Relaxed structures from a DFT study of these cases:
- W on Ga's site with added H near the interface of amorphous SiO2 on amorphous InGaZnO4
- W on Ga's site near the interface of amorphous SiO2 on amorphous InGaZnO4

They can include metastable forms and reference structures, such as a clean host or a free molecule. Learned potentials proposed many of the starting structures, and made any amorphous part.

A periodic cell (Ga19HIn20O150Si35WZn20, charge +2), relaxed in r2SCAN:
246
Lattice="11 0 0 0 11 0 0 0 26.3236" pbc="T T T"
Si 9.334 10.1 0.118
O 4.728 10.265 0.093
O 7.64 9.996 0.173
O 6.727 1.899 0.406
O 9.8 0.553 0.519
O 1.545 7.461 0.503
Zn 8.833 2.135 0.59
O 4.649 3.762 0.578
Zn 0.47 5.767 0.565
Ga 6.267 0.163 0.706
O 2.14 2.506 0.715
O 2.056 10.416 0.785
In 5.417 5.807 0.928
O 9.569 5.981 1.022
O 6.688 7.454 1.136
O 9.999 9.019 1.159
Zn 2.983 3.889 1.937
In 8.663 7.548 1.909
Ga 0.868 8.734 1.861
In 1.801 1.009 2.148
O 9.037 3.205 2.182
O 1.038 4.733 2.207
O 5.985 10.833 2.466
Zn 4.504 9.438 2.577
O 4.253 5.437 2.65
O 2.594 8.484 2.809
Ga 10.653 3.634 2.876
O 10.878 7.496 3.087
O 0.643 10.291 3.108
O 5.962 2.879 3.156
O 3.413 10.957 3.291
O 0.48 2.082 3.429
Zn 7.803 2.488 3.429
O 3.12 2.566 3.404
Zn 3.582 7.024 3.675
O 8.116 8.562 3.664
Ga 5.488 4.538 3.761
Zn 7.309 10.291 3.816
O 6.948 5.666 3.888
Zn 0.734 5.926 3.859
In 4.935 1.251 3.951
O 5.037 8.284 4.125
Ga 2.155 9.871 4.126
O 8.485 0.823 4.2
O 10.273 4.563 4.503
In 10.559 0.603 4.624
Zn 6.73 7.458 4.751
In 9.898 8.178 4.802
O 2.341 6.171 4.909
Ga 2.4 2.219 5.072
O 6.068 10.935 5.228
O 1.664 0.549 5.389
O 4.686 4.616 5.42
In 8.309 4.989 5.358
O 7.209 3.186 5.592
O 2.577 9.019 5.672
Zn 4.891 9.38 5.846
O 10.547 9.838 5.772
O 4.106 1.92 5.87
O 8.521 7.005 5.901
O 0.135 6.997 6.131
O 1.745 3.564 6.229
Ga 3.044 4.95 6.203
In 7.812 1.223 6.289
O 10.013 1.837 6.296
Zn 10.741 3.646 6.303
Ga 1.857 7.521 6.459
Ga 5.526 3.498 6.685
O 6.064 7.946 6.723
In 1.842 10.47 7.232
O 9.325 4.793 7.292
O 3.068 6.398 7.375
O 8.023 10.449 7.4
O 5.987 1.784 7.509
Ga 9.929 6.635 7.514
O 4.12 10.139 7.518
Ga 4.329 0.963 7.553
O 6.42 4.939 7.633
Zn 9.886 9.833 7.586
Ga 7.382 8.727 7.734
O 3.884 3.908 7.869
Zn 5.198 6.574 7.866
O 2.596 1.257 8.212
O 1.522 8.575 8.156
Zn 10.238 1.648 8.312
O 9.097 8.125 8.322
O 8.356 2.227 8.4
Ga 2.274 3.05 8.4
Ga 7.847 4.058 8.501
O 0.159 10.944 8.504
O 0.433 3.23 8.709
O 0.293 6.118 8.792
Ga 6.629 1.42 9.241
In 2.229 6.93 9.365
O 4.351 7.548 9.368
O 6.693 9.012 9.442
O 4.876 0.699 9.647
Ga 10.69 4.636 9.671
In 4.626 9.582 9.68
O 6.462 3.25 9.813
Zn 4.729 4.174 9.834
O 8.838 4.757 9.944
Zn 0.797 9.585 9.939
O 2.969 3.099 10.22
In 8.278 9.66 10.535
O 7.528 0.628 10.642
O 2.676 10.124 10.634
O 3.409 5.609 10.658
In 2.976 1.137 10.821
O 6.236 5.875 10.793
O 10.201 10.166 10.982
O 1.299 7.932 11.055
Ga 4.765 6.827 11.202
Ga 7.943 5.708 11.332
In 7.732 2.607 11.426
O 0.381 4.873 11.381
O 9.738 2.324 11.468
Zn 2.263 4.306 11.562
O 9.007 7.145 11.727
Ga 10.529 0.745 11.913
O 4.565 8.547 11.876
O 1.215 1.418 12.028
In 0.137 6.828 12.387
O 7.169 9.137 12.356
O 5.969 2.746 12.493
O 8.12 4.353 12.639
In 2.628 8.87 12.556
Zn 10.191 3.858 12.651
O 3.59 1.611 12.861
O 5.598 0.191 13.183
O 4.493 5.982 13.233
Si 5.08 1.772 13.411
Zn 8.595 7.956 13.423
O 2.446 4.258 13.499
O 2.087 6.909 13.481
O 9.985 0.014 13.595
O 10.28 5.53 13.796
H 5.265 5.911 13.849
O 10.408 8.378 13.759
W 6.136 9.567 13.752
O 1.471 10.037 13.808
In 1.857 2.163 13.937
Si 3.032 5.697 14.012
O 10.853 2.77 14.186
Si 10.945 9.825 14.249
Zn 8.113 0.083 14.341
In 6.902 3.65 14.354
O 8.281 2.01 14.461
O 4.387 9.139 14.576
O 6.967 8.031 14.655
O 5.349 2.31 14.88
O 6.429 5.52 14.985
Si 9.646 2.528 15.213
Si 9.889 5.449 15.337
O 3.391 5.695 15.594
O 9.115 4.024 15.675
O 8.791 6.595 15.701
Si 7.18 6.742 15.688
O 10.568 9.981 15.838
O 2.217 2.031 15.899
Si 4.27 9.695 16.129
O 5.703 10.532 16.123
O 0.215 5.558 16.209
O 10.056 1.528 16.402
O 2.986 10.576 16.444
O 8.15 10.825 16.629
Si 9.779 10.979 16.829
O 4.631 3.824 17.024
Si 2.608 1.049 17.081
Si 3.635 5.092 17.085
O 6.652 7.126 17.135
O 4.415 8.531 17.202
Si 6.686 0.196 17.279
O 6.459 1.793 17.402
O 2.182 4.77 17.732
Si 0.702 5.431 17.736
O 3.929 1.477 17.932
Si 5.106 2.572 17.93
Si 5.311 7.442 17.995
O 4.388 6.137 18.076
O 1.432 0.929 18.178
O 0.725 6.951 18.298
O 10.167 10.68 18.344
O 10.649 4.52 18.555
O 6.464 10.498 18.705
Si 0.16 0.708 19.136
O 10.242 2.024 19.335
O 5.454 3.111 19.414
O 5.863 8.042 19.391
O 2.708 8.093 19.651
Si 10.428 3.543 19.829
Si 1.25 7.389 19.755
Si 5.94 9.584 19.945
O 3.208 4.051 20.4
O 4.419 9.924 20.386
O 0.604 0.081 20.535
O 0.268 8.448 20.485
O 1.39 6.037 20.616
O 0.749 3.514 20.74
Si 4.776 3.842 20.68
O 9.159 4.053 20.708
O 5.386 5.326 20.917
Si 3.427 8.775 20.944
Si 1.87 4.586 21.113
O 6.83 9.797 21.257
Si 0.746 9.723 21.389
O 4.145 7.597 21.791
O 2.287 9.485 21.833
O 4.972 2.96 22.014
Si 5.126 6.362 22.133
Si 8.855 3.952 22.297
O 6.575 6.966 22.451
O 7.54 3.064 22.553
O 2.047 4.705 22.698
O 10.889 9.854 22.723
Si 6.819 10.37 22.8
O 6.119 0.823 22.882
O 8.988 8.057 22.865
Si 6.124 2.42 23.009
O 10.183 3.379 23.01
O 8.627 5.413 23.021
O 8.394 10.627 23.115
Si 7.955 6.888 23.244
O 4.491 5.523 23.396
Si 9.502 9.502 23.425
O 6.143 9.363 23.845
Si 3.018 5.03 23.927
O 5.766 2.872 24.524
Si 10.592 3.406 24.581
O 2.429 6.308 24.741
O 0.76 2.316 24.804
O 3.014 3.658 24.8
O 7.669 6.929 24.85
O 9.757 9.477 25.009
O 3.01 0.9 25.131
O 2.832 9.061 25.067
O 10.93 4.897 25.172
O 9.152 3.142 25.327
Si 2.263 2.344 25.42
In 6.233 8.437 25.639
In 8.73 5.238 25.652
Si 2.768 7.557 25.716
Si 3.136 10.448 25.892
Si 5.947 3.216 26.092
O 4.323 7.302 26.221
O 6.882 4.551 26.304

A periodic cell (Ga19HIn20O150Si35WZn20, charge +2), relaxed in r2SCAN:
246
Lattice="11 0 0 0 11 0 0 0 26.3236" pbc="T T T"
O 4.75 10.293 0.037
Si 9.331 10.112 0.143
O 7.639 10.005 0.204
O 6.735 1.917 0.407
O 1.542 7.482 0.51
O 9.8 0.56 0.561
Zn 8.848 2.153 0.572
O 4.655 3.765 0.571
Zn 0.459 5.784 0.571
Ga 6.264 0.181 0.7
O 2.135 2.52 0.707
O 2.1 10.434 0.79
In 5.402 5.815 0.911
O 9.555 5.999 1.014
O 6.652 7.474 1.14
O 9.998 9.018 1.17
Zn 2.987 3.891 1.932
In 8.63 7.558 1.89
Ga 0.874 8.718 1.882
In 1.824 1.01 2.145
O 9.054 3.235 2.163
O 1.05 4.746 2.207
O 5.968 10.822 2.457
Zn 4.517 9.418 2.629
O 4.256 5.439 2.654
O 2.633 8.473 2.831
Ga 10.674 3.634 2.866
O 10.918 7.483 3.099
O 0.659 10.275 3.105
O 5.962 2.88 3.153
O 3.422 10.947 3.323
O 0.488 2.074 3.412
Zn 7.809 2.504 3.385
O 3.119 2.557 3.394
Zn 3.603 7.011 3.715
O 8.127 8.568 3.654
Ga 5.497 4.543 3.76
Zn 7.339 10.303 3.77
In 4.941 1.252 3.949
O 6.956 5.664 3.881
Zn 0.765 5.915 3.887
Ga 2.159 9.863 4.142
O 8.496 0.845 4.155
O 5.066 8.266 4.196
O 10.312 4.537 4.512
In 10.558 0.607 4.605
Zn 6.777 7.449 4.793
In 9.914 8.176 4.789
O 2.37 6.149 4.955
Ga 2.395 2.206 5.065
O 6.119 10.952 5.207
In 8.354 4.971 5.322
O 1.638 0.544 5.392
O 4.698 4.595 5.429
O 7.239 3.202 5.571
O 2.505 9.012 5.699
O 8.534 6.976 5.848
O 10.473 9.86 5.766
O 4.092 1.887 5.854
Zn 5.003 9.388 5.862
O 0.149 6.986 6.122
In 7.808 1.219 6.248
O 1.748 3.545 6.235
O 9.995 1.813 6.309
Zn 10.744 3.618 6.331
Ga 3.07 4.922 6.257
Ga 1.87 7.486 6.479
Ga 5.588 3.516 6.675
O 6.119 7.974 6.844
In 1.805 10.452 7.235
O 9.329 4.796 7.31
O 3.115 6.405 7.416
Ga 4.348 0.982 7.54
O 6.017 1.82 7.469
Ga 9.94 6.626 7.494
O 4.136 10.14 7.457
O 7.946 10.513 7.479
Zn 9.804 9.91 7.57
O 6.412 4.942 7.67
O 3.859 3.86 7.865
Zn 5.234 6.587 7.934
Ga 7.43 8.757 7.887
O 2.592 1.193 8.217
O 1.516 8.567 8.206
Zn 10.214 1.628 8.343
O 9.161 8.126 8.271
O 8.368 2.258 8.434
Ga 2.259 2.982 8.407
O 0.14 10.921 8.528
Ga 7.846 4.089 8.557
O 0.429 3.212 8.699
O 0.316 6.125 8.795
Ga 6.709 1.408 9.205
In 2.25 6.933 9.404
O 4.918 0.725 9.522
O 4.354 7.554 9.495
In 4.697 9.601 9.5
Ga 10.699 4.633 9.65
O 6.711 9.009 9.563
O 6.468 3.246 9.831
Zn 4.704 4.055 9.776
Zn 0.397 9.342 9.835
O 8.865 4.778 9.986
O 2.994 2.987 10.22
O 3.426 5.519 10.619
O 7.483 0.653 10.699
O 6.348 5.927 10.72
In 3.053 1.022 10.827
O 3.106 9.985 10.862
O 9.996 10.129 10.938
O 1.302 8.013 11.058
In 7.925 9.628 11.141
Ga 4.805 6.681 11.194
O 0.425 4.85 11.347
Ga 7.989 5.716 11.408
O 9.736 2.313 11.458
In 7.714 2.61 11.463
Zn 2.267 4.193 11.533
Ga 10.504 0.688 11.814
O 1.232 1.323 11.927
O 9.04 7.144 11.87
O 4.804 8.267 12.264
In 0.22 6.795 12.36
O 5.928 2.522 12.52
Zn 10.27 3.793 12.637
O 8.043 4.343 12.7
In 2.65 8.922 12.661
O 3.666 1.175 12.92
O 4.593 5.665 13.143
O 2.231 6.816 13.345
O 6.004 10.987 13.369
Si 5.155 1.448 13.461
O 2.485 4.105 13.45
W 5.993 9.106 13.548
O 9.972 10.982 13.524
Zn 8.83 7.863 13.649
H 5.218 6.2 13.68
O 10.423 5.456 13.763
O 10.676 8.361 13.786
In 1.88 1.868 13.914
Si 3.09 5.542 13.922
O 1.496 10.229 13.864
O 10.899 2.675 14.147
O 7.707 9.336 14.24
In 6.718 3.546 14.328
O 6.31 7.341 14.277
Si 10.97 9.878 14.259
Zn 8.142 0.199 14.374
O 8.291 2.079 14.466
O 4.231 9.341 14.452
O 5.306 2.088 14.905
Si 9.692 2.563 15.199
Si 9.876 5.488 15.258
O 8.62 6.6 15.271
O 3.413 5.673 15.497
O 6.434 5.072 15.562
Si 6.991 6.539 15.582
O 9.258 4.055 15.704
O 10.487 10.014 15.823
O 2.179 2.014 15.894
Si 4.206 9.765 16.082
O 0.042 5.902 16.249
O 5.597 10.578 16.272
O 10.055 1.554 16.395
O 2.892 10.572 16.474
O 8.083 10.93 16.578
Si 9.717 0.024 16.825
O 6.665 7.325 16.932
O 4.419 3.759 17.023
Si 3.596 5.134 17.025
O 4.307 8.462 17
Si 2.556 1.053 17.106
Si 6.631 0.268 17.31
O 6.396 1.862 17.425
O 2.105 4.989 17.653
Si 0.614 5.615 17.727
Si 5.311 7.506 17.837
Si 5.015 2.586 17.947
O 3.874 1.447 17.983
O 4.484 6.134 17.953
O 1.366 0.96 18.193
O 10.083 10.738 18.348
O 0.632 7.09 18.379
O 10.614 4.62 18.522
O 6.56 10.602 18.768
Si 0.082 0.771 19.138
O 5.841 8.126 19.235
O 10.189 2.112 19.3
O 5.393 3.177 19.403
O 2.686 8.154 19.67
Si 10.393 3.631 19.79
Si 1.221 7.475 19.817
Si 5.958 9.62 19.908
O 4.437 9.979 20.336
O 3.174 4.127 20.399
O 0.504 0.169 20.559
O 0.259 8.533 20.564
O 0.716 3.588 20.697
Si 4.744 3.913 20.675
O 9.14 4.139 20.699
O 1.367 6.115 20.663
O 5.351 5.4 20.906
Si 3.43 8.866 20.93
Si 1.833 4.645 21.115
O 6.816 9.742 21.256
Si 0.741 9.829 21.424
O 4.156 7.694 21.79
O 2.306 9.628 21.805
O 4.96 3.027 22.007
Si 5.104 6.43 22.129
Si 8.845 4.003 22.287
O 7.532 3.111 22.54
O 6.565 6.997 22.468
O 2.005 4.712 22.706
O 6.123 0.852 22.791
O 10.914 9.921 22.783
Si 6.819 10.389 22.769
O 8.995 8.095 22.874
Si 6.117 2.446 22.975
O 10.175 3.422 22.993
O 8.62 5.453 23.041
O 8.395 10.659 23.082
Si 7.95 6.935 23.254
O 4.448 5.582 23.377
Si 9.504 9.547 23.433
Si 2.988 5.062 23.919
O 6.152 9.417 23.852
O 5.764 2.85 24.509
Si 10.588 3.432 24.563
O 2.395 6.337 24.738
O 0.759 2.345 24.786
O 3.01 3.694 24.802
O 7.667 6.975 24.861
O 9.733 9.515 25.021
O 3.004 0.925 25.115
O 2.825 9.083 25.059
O 10.921 4.918 25.172
O 9.15 3.157 25.31
Si 2.26 2.37 25.41
In 8.726 5.259 25.632
In 6.215 8.47 25.636
Si 2.755 7.581 25.711
Si 3.149 10.473 25.873
Si 5.949 3.223 26.071
O 4.31 7.314 26.206
O 6.871 4.571 26.264

A periodic cell (Ga19HIn20O150Si35WZn20, charge +2), relaxed in r2SCAN:
246
Lattice="11 0 0 0 11 0 0 0 26.3236" pbc="T T T"
O 6.873 4.573 0.001
Si 9.324 10.12 0.113
O 4.744 10.314 0.089
O 7.631 9.995 0.189
O 6.726 1.923 0.446
O 9.77 0.581 0.495
Zn 0.459 5.816 0.548
O 1.549 7.51 0.525
Zn 8.85 2.183 0.603
O 4.642 3.779 0.591
Ga 6.285 0.181 0.735
O 2.155 2.533 0.73
O 2.094 10.44 0.835
In 5.396 5.83 0.921
O 9.557 6.061 0.986
O 6.613 7.517 1.169
O 10.009 9.064 1.175
In 8.616 7.602 1.867
Ga 0.917 8.768 1.877
Zn 3.025 3.896 1.964
In 1.92 1.039 2.197
O 9.076 3.303 2.161
O 1.099 4.781 2.175
O 6.066 10.802 2.505
O 4.322 5.441 2.701
Zn 4.638 9.393 2.674
Ga 10.722 3.664 2.837
O 2.748 8.478 2.827
O 0 7.538 3.112
O 6.007 2.873 3.188
O 0.737 10.268 3.171
O 0.484 2.071 3.324
O 3.164 2.562 3.45
Zn 7.874 2.561 3.426
O 3.531 10.954 3.351
O 8.161 8.544 3.664
Ga 5.572 4.543 3.796
Zn 0.861 5.961 3.835
Zn 3.681 7.015 3.751
Zn 7.477 10.322 3.809
O 7.039 5.654 3.93
In 5.069 1.217 4.02
Ga 2.275 9.842 4.13
O 8.565 0.904 4.171
O 5.146 8.251 4.284
O 10.409 4.604 4.477
In 10.647 0.645 4.606
Zn 6.856 7.426 4.843
In 9.964 8.222 4.789
O 2.425 6.174 4.977
Ga 2.558 2.214 5.163
O 6.271 10.911 5.289
O 1.715 0.581 5.423
In 8.451 4.971 5.372
O 4.801 4.594 5.479
O 7.347 3.194 5.575
O 2.561 9.047 5.721
O 10.11 9.99 5.775
O 4.243 1.856 5.926
O 8.606 6.985 5.901
Zn 5.125 9.354 5.937
Zn 10.918 3.715 6.244
O 0.193 7.148 6.172
In 7.969 1.226 6.287
O 10.16 1.921 6.25
O 1.911 3.57 6.302
Ga 3.188 4.983 6.293
Ga 1.94 7.518 6.509
Ga 5.714 3.517 6.725
O 6.191 7.949 7.008
O 9.517 4.79 7.298
In 2.034 10.528 7.258
O 6.203 1.848 7.546
O 3.078 6.401 7.47
Ga 9.965 6.689 7.504
O 4.262 10.152 7.501
Ga 4.577 0.982 7.662
O 6.63 4.877 7.729
Zn 9.913 9.962 7.69
O 7.915 10.659 7.843
O 4.079 3.915 7.95
Ga 7.463 8.82 7.993
Zn 10.518 1.745 8.245
O 2.817 1.258 8.326
Zn 5.557 6.515 8.3
O 9.199 8.217 8.325
O 1.685 8.664 8.253
O 0.328 0.007 8.438
O 8.628 2.162 8.382
Ga 2.494 3.062 8.505
Ga 8.02 3.923 8.584
O 0.67 3.291 8.828
O 0.309 6.25 8.824
Ga 7.096 1.137 9.214
In 2.258 6.968 9.414
O 5.177 0.604 9.592
Ga 10.771 4.717 9.627
O 4.388 7.527 9.609
In 4.769 9.539 9.566
O 6.799 8.856 9.733
Zn 5.073 3.891 9.842
O 6.796 3.019 9.885
O 8.927 4.875 9.911
Zn 0.917 9.581 9.913
O 3.305 3.035 10.316
O 6.059 5.673 10.494
O 7.734 0.424 10.845
O 3.128 5.647 10.757
O 2.994 10.037 10.772
In 3.235 1.067 10.888
In 8.428 9.388 10.915
O 10.345 10.188 10.853
Ga 7.794 5.665 11.184
O 1.386 8.035 11.164
Ga 4.638 6.513 11.346
O 9.739 2.383 11.371
O 0.45 4.882 11.355
Zn 2.28 4.113 11.55
O 8.635 7.255 11.617
In 7.71 2.397 11.733
Ga 10.582 0.795 11.755
O 1.305 1.484 11.882
O 5.697 2.317 12.316
O 4.736 8.257 12.324
Zn 10.333 3.803 12.546
In 0.441 6.735 12.451
O 7.692 4.429 12.564
In 2.636 8.996 12.694
O 3.59 0.943 13.043
O 4.599 5.483 13.081
O 7.654 9.281 13.143
O 9.899 10.969 13.369
Si 5.075 1.393 13.511
O 2.401 4.087 13.495
O 2.311 6.817 13.459
Zn 8.749 7.535 13.517
O 10.177 5.521 13.633
O 10.518 8.313 13.61
O 5.955 10.953 13.563
W 5.877 9 13.663
O 1.358 10.182 13.836
In 1.84 1.917 13.933
In 6.037 4.011 13.874
Si 3.16 5.489 13.921
Zn 7.994 0.137 14.02
O 10.813 2.662 14.05
O 8.178 2.044 14.059
Si 10.814 9.825 14.13
O 6.421 7.303 14.246
O 4.091 9.295 14.536
O 5.156 2.338 14.78
Si 9.477 2.506 14.956
Si 9.773 5.405 15.2
O 8.598 6.593 15.333
H 6.189 9.181 15.297
O 9.125 3.981 15.546
O 3.477 5.596 15.498
O 6.447 5.01 15.576
Si 6.959 6.479 15.619
O 10.227 9.916 15.662
O 2.118 2.004 15.905
O 0.017 5.722 16.137
O 9.8 1.484 16.159
Si 4.025 9.775 16.151
O 5.266 10.787 16.335
O 7.844 10.851 16.391
O 2.669 10.518 16.547
Si 9.48 10.974 16.64
O 6.59 7.302 16.934
Si 3.566 5.096 17.04
Si 2.422 1.042 17.137
O 4.383 3.732 17.086
O 4.267 8.5 17.08
Si 6.485 0.264 17.269
O 6.31 1.847 17.477
O 2.058 4.936 17.617
Si 0.551 5.519 17.653
Si 5.253 7.486 17.864
O 3.731 1.442 18.027
Si 4.924 2.541 18.003
O 4.409 6.128 17.971
O 1.181 1.002 18.165
O 9.879 10.755 18.168
O 0.547 7.009 18.282
O 10.546 4.553 18.475
O 6.507 10.513 18.693
Si 10.863 0.74 19.036
O 10 2.088 19.273
O 5.809 8.067 19.269
O 5.308 3.099 19.471
O 2.591 8.084 19.596
Si 1.129 7.393 19.731
Si 10.296 3.593 19.764
Si 5.888 9.593 19.876
O 4.346 9.941 20.236
O 0.253 0.064 20.434
O 3.089 4.051 20.446
O 0.152 8.435 20.483
O 1.277 6.036 20.583
O 0.626 3.517 20.666
Si 4.664 3.88 20.715
O 9.085 4.15 20.703
Si 3.325 8.842 20.836
O 5.247 5.386 20.88
Si 1.731 4.585 21.108
O 6.71 9.776 21.241
Si 0.6 9.762 21.314
O 4.061 7.702 21.737
O 2.182 9.631 21.66
O 4.912 3.046 22.074
Si 5.005 6.436 22.088
Si 8.799 3.993 22.292
O 6.472 6.979 22.449
O 7.503 3.075 22.541
O 1.887 4.721 22.704
O 10.827 9.85 22.706
O 6.059 0.852 22.837
Si 6.743 10.387 22.769
O 8.898 8.067 22.871
Si 6.082 2.448 23.01
O 10.138 3.431 23
O 8.536 5.434 23.054
O 8.325 10.632 23.077
Si 7.849 6.911 23.249
O 4.342 5.599 23.336
Si 9.434 9.513 23.41
O 6.079 9.4 23.841
Si 2.898 5.075 23.901
O 5.766 2.871 24.547
Si 10.559 3.441 24.57
O 2.334 6.36 24.735
O 0.732 2.359 24.819
O 2.964 3.715 24.797
O 7.574 6.954 24.86
O 9.709 9.493 24.995
O 2.984 0.935 25.148
O 2.826 9.106 25.083
O 10.896 4.933 25.169
O 9.123 3.175 25.321
Si 2.239 2.386 25.432
In 8.704 5.276 25.631
In 6.173 8.482 25.637
Si 2.744 7.592 25.706
Si 3.145 10.488 25.911
Si 5.946 3.229 26.111
O 4.299 7.296 26.178

A periodic cell (Ga19HIn20O150Si35WZn20, charge +2), relaxed in r2SCAN:
246
Lattice="11 0 0 0 11 0 0 0 26.3236" pbc="T T T"
O 6.877 4.558 0.036
Si 9.316 10.112 0.101
O 7.62 9.986 0.163
O 4.706 10.292 0.154
O 6.702 1.907 0.41
O 9.75 0.579 0.468
Zn 0.46 5.8 0.537
O 1.547 7.485 0.515
Zn 8.825 2.175 0.603
O 4.627 3.779 0.586
Ga 6.276 0.17 0.729
O 2.145 2.51 0.739
O 2.04 10.415 0.838
In 5.402 5.824 0.927
O 9.562 6.052 0.988
O 6.63 7.504 1.167
O 10.002 9.071 1.174
In 8.634 7.593 1.882
Ga 0.918 8.777 1.858
Zn 3.021 3.89 1.961
In 1.908 1.031 2.208
O 9.07 3.293 2.158
O 1.093 4.768 2.162
O 6.083 10.818 2.506
Zn 4.64 9.408 2.64
O 4.319 5.441 2.691
Ga 10.716 3.656 2.831
O 2.734 8.487 2.803
O 10.974 7.549 3.091
O 6.014 2.881 3.168
O 0.728 10.264 3.196
O 0.48 2.069 3.332
O 3.533 10.961 3.334
Zn 7.879 2.564 3.446
O 3.167 2.563 3.451
Zn 3.688 7.03 3.717
O 8.156 8.553 3.663
Ga 5.581 4.552 3.777
Zn 0.84 5.972 3.802
Zn 7.481 10.332 3.819
O 7.038 5.676 3.921
In 5.079 1.226 4.011
Ga 2.286 9.839 4.118
O 8.57 0.908 4.184
O 5.142 8.272 4.25
O 10.403 4.609 4.464
In 10.65 0.649 4.626
Zn 6.853 7.45 4.847
In 9.961 8.251 4.78
O 2.414 6.187 4.916
Ga 2.578 2.209 5.165
O 6.274 10.922 5.299
O 1.726 0.585 5.431
O 4.8 4.606 5.45
In 8.441 4.981 5.362
O 7.353 3.193 5.556
O 2.629 9.058 5.706
O 10.058 10.01 5.795
O 4.267 1.863 5.927
O 8.628 6.986 5.895
Zn 5.095 9.372 5.921
O 0.192 7.168 6.137
O 10.149 1.946 6.25
Zn 10.924 3.733 6.224
Ga 3.172 5.001 6.223
In 7.974 1.23 6.305
O 1.921 3.57 6.292
Ga 1.931 7.546 6.472
Ga 5.705 3.527 6.708
O 6.245 8.002 6.928
O 9.519 4.796 7.287
In 2.102 10.55 7.264
O 3.007 6.379 7.417
Ga 9.96 6.716 7.477
O 4.291 10.168 7.531
O 6.234 1.881 7.557
O 6.664 4.919 7.647
Ga 4.635 0.985 7.678
Zn 9.973 9.971 7.722
O 4.117 3.955 7.919
O 7.939 10.719 7.922
Ga 7.463 8.88 7.975
Zn 10.546 1.783 8.225
Zn 5.57 6.533 8.169
O 1.649 8.683 8.195
O 2.88 1.304 8.338
O 9.193 8.246 8.313
O 0.385 0.064 8.399
O 8.664 2.197 8.439
Ga 2.522 3.115 8.465
Ga 8.052 3.979 8.529
O 0.695 3.331 8.811
O 0.282 6.279 8.807
Ga 7.129 1.188 9.28
In 2.243 6.998 9.356
O 4.394 7.525 9.393
O 5.257 0.602 9.628
Ga 10.777 4.741 9.627
O 6.821 8.892 9.727
In 4.767 9.529 9.658
O 6.805 3.096 9.823
Zn 5.076 3.962 9.822
O 8.922 4.932 9.904
Zn 0.978 9.649 9.907
O 3.323 3.109 10.277
O 6.1 5.746 10.446
O 3.151 5.687 10.681
O 2.907 10.134 10.686
O 10.329 10.293 10.717
In 3.239 1.138 10.812
In 8.456 9.407 10.874
O 7.793 0.55 11.042
Ga 7.828 5.848 11.129
O 1.401 8.075 11.123
Ga 4.644 6.577 11.221
O 9.799 2.534 11.336
O 0.486 4.963 11.336
Zn 2.322 4.185 11.531
Ga 10.634 0.905 11.601
In 7.771 2.765 11.663
O 8.722 7.368 11.651
O 1.331 1.595 11.823
O 4.58 8.347 11.886
O 5.738 2.659 12.234
In 0.394 6.829 12.414
Zn 10.504 3.853 12.591
O 7.712 4.703 12.577
H 5.23 8.61 12.631
In 2.691 8.998 12.675
O 3.655 1.188 12.944
Zn 8.107 0.391 13.121
O 4.589 5.699 13.079
O 7.61 9.413 13.085
O 10.053 0.1 13.239
Si 5.099 1.746 13.414
O 2.426 4.18 13.472
O 2.261 6.902 13.482
O 10.511 8.432 13.543
O 5.984 0.335 13.567
O 10.217 5.581 13.638
Zn 8.711 7.725 13.586
O 1.448 10.227 13.802
In 1.872 1.975 13.886
O 8.23 2.156 13.888
In 6.062 4.324 13.856
Si 3.153 5.596 13.923
O 10.866 2.724 14.12
Si 10.878 9.932 14.053
W 6.15 9.61 14.274
O 4.14 9.301 14.596
O 5.134 2.663 14.702
Si 9.447 2.548 14.908
O 6.589 7.958 14.969
Si 9.793 5.435 15.191
O 8.685 6.681 15.4
O 9.062 4.032 15.482
O 3.471 5.628 15.512
O 6.401 5.33 15.557
O 10.286 10.026 15.57
O 2.251 1.864 15.835
Si 7.092 6.68 15.901
O 9.652 1.526 16.133
O 0.05 5.646 16.142
Si 4.026 9.63 16.214
O 5.471 10.497 16.165
Si 9.521 10.99 16.622
O 2.751 10.423 16.719
O 7.927 10.681 16.679
Si 3.593 5.075 17.037
Si 2.501 1.008 17.142
O 4.431 3.716 17.062
O 4.4 8.395 17.144
Si 6.527 0.153 17.313
O 6.315 1.745 17.379
O 6.784 7.159 17.396
O 2.087 4.87 17.612
Si 0.583 5.458 17.656
O 3.839 1.384 17.989
Si 4.988 2.519 17.961
O 4.409 6.061 18.047
Si 5.301 7.392 18.058
O 10.103 10.74 18.091
O 1.284 1.144 18.178
O 0.576 6.954 18.276
O 10.58 4.493 18.484
O 6.249 10.482 18.739
Si 10.982 0.737 19.02
O 10.042 2.025 19.305
O 5.37 3.081 19.43
O 5.675 8.041 19.488
Si 1.109 7.353 19.741
O 2.565 8.069 19.652
Si 10.327 3.54 19.777
Si 5.763 9.595 20.004
O 0.41 0.009 20.38
O 3.116 4.025 20.393
O 4.245 9.935 20.443
O 0.102 8.384 20.477
O 1.27 5.992 20.584
O 0.656 3.47 20.683
Si 4.69 3.848 20.675
O 9.102 4.1 20.695
O 5.267 5.351 20.889
Si 3.258 8.763 20.955
Si 1.765 4.547 21.092
Si 0.561 9.709 21.314
O 6.679 9.834 21.294
O 3.994 7.599 21.814
O 2.09 9.475 21.805
O 4.915 3.005 22.031
Si 5.007 6.377 22.117
Si 8.798 3.964 22.282
O 7.499 3.045 22.528
O 6.459 6.975 22.451
O 10.702 9.915 22.636
O 1.948 4.685 22.683
Si 6.672 10.39 22.842
O 6.002 0.856 22.929
O 8.866 8.064 22.869
Si 6.068 2.455 23.017
O 10.134 3.409 23.002
O 8.529 5.416 23.017
Si 7.842 6.884 23.239
O 8.24 10.62 23.197
O 4.394 5.518 23.375
Si 9.381 9.51 23.425
Si 2.925 5.031 23.909
O 5.973 9.379 23.867
O 5.753 2.938 24.533
Si 10.548 3.424 24.574
O 2.358 6.326 24.725
O 0.713 2.334 24.832
O 2.952 3.672 24.804
O 7.569 6.921 24.851
O 9.728 9.463 24.995
O 2.819 9.082 25.093
O 2.965 0.902 25.164
O 10.89 4.917 25.162
O 9.107 3.169 25.32
Si 2.22 2.353 25.442
In 8.699 5.262 25.646
In 6.173 8.452 25.645
Si 2.746 7.562 25.703
Si 3.119 10.458 25.932
Si 5.931 3.233 26.109
O 4.301 7.279 26.184
